Calculated properties

When Te_{Se} in GeAsSe in Pnna is calculated with DFT-HSE06, the dNN(Te–Ge) at q = 0 is 2.54 Å and the displacement of Te from the lattice site in charge state 0 is 0.18 Å.